Computed values

We ran HSE06 on a nearest-neighbor N_O–W_Hf pair in HZO [Pc, monoclinic] (polar orthorhombic phase, Hf and Zr in alternate (001) planes, charge -1, spin 1, on the O site with 2 Hf and 2 Zr at a mean 2.19 Å, about C1 symmetry, nucleus: Zr with 6 O at 2.11 to 2.33 Å and 1 N at 2.18 Å, 3.35 Å from the atom with the most spin) and found that its Voronoi spin population of the atom is 0.013 electrons, its s contribution to the site's PAW-sphere spin magnetisation is 0.003 electrons and its d-orbital spin population in the atom's PAW sphere is 0.009 electrons.
When Ge on Si's site next to Hf on Si's site in beta-Si3N4 [P63/m] (charge -1, spin 1/2, about C1 symmetry, nucleus: Si with 4 N at 1.65 to 1.74 Å, 3.09 Å from the atom with the most spin) is calculated with DD-PBE0 on HSE06 geometries (remark: this charge is never the stable one), the Voronoi spin population of the atom is 0.014 electrons.
When N on P's site next to a vacancy of P in zinc-blende GaP [F-43m] (charge 0, spin 1/2, about C1 symmetry, nucleus: P with 4 Ga at 2.35 to 2.45 Å, 2.45 Å from the atom with the most spin) is calculated with DD-PBE0 on HSE06 geometries (remark: this charge is never the stable one), the Voronoi spin population of the atom is 0.062 electrons.
When Ir_Zr in monoclinic zirconia (charge +1, spin 1, about C1 symmetry, nucleus: Zr with 7 O at 2.04 to 2.27 Å, 3.21 Å from the atom with the most spin) is calculated with DD-PBE0 on HSE06 geometries (remark: the ground state is unsure), the Voronoi spin population of the atom is 0.002 electrons.
When Hf on Al's site in θ-Al2O3 [C2/m] (charge 0, spin 1/2, on the Al site with 6 O at a mean 1.93 Å, about Cs symmetry, nucleus: Hf with 6 O at 2.04 to 2.25 Å, part of the defect and with the most spin) is calculated with DD-PBE0 on HSE06 geometries, the Voronoi spin population of the atom is 0.444 electrons.
We ran r2SCAN on HSE06 geometries on a nearest-neighbor As_C–Mg_C pair in diamond (carbon) (charge 0, spin 1/2, about C3v symmetry, nucleus: C with 4 C at 1.49 to 1.55 Å, 4.84 Å from the atom with the most spin, mean of 3 alike) and found that its Voronoi spin population of the atom is 0.007 electrons.
When a nearest-neighbor Sn_Si–Cu_i pair in silicon (charge 0, spin 1/2, about C2v symmetry, nucleus: Si with 4 Si at 2.35 to 2.36 Å, 4.8 Å from the atom with the most spin, mean of 2 alike) is calculated with HSE06 (remark: probably depends on the cell's size), the Voronoi spin population of the atom is 0.030 electrons, the s contribution to the site's PAW-sphere spin magnetisation is 0.008 electrons and the spin-up minus spin-down p occupation in the atom's PAW sphere is 0.008 electrons.
When a nearest-neighbor Si_Hf–Y_Hf pair in hafnon (hafnium silicate) (charge 0, spin 1/2, about Cs symmetry, nucleus: Hf with 8 O at 2.08 to 2.29 Å, 4.13 Å from the atom with the most spin) is calculated with DD-PBE0 on HSE06 geometries (remark: a lower, rearranged state exists), the Voronoi spin population of the atom is 0.000 electrons.